Calculated properties

step in which adsorbed CH3C(CH2)(CH3)NH2 and adsorbed O react to give adsorbed CH3C(CH)(CH3)NH2 and adsorbed OH on Ru(0001); RPBE//rev-vdW-DF2 (remark: not checked against measurements); energy change of the surface reaction, each species adsorbed on its own 0.43 eV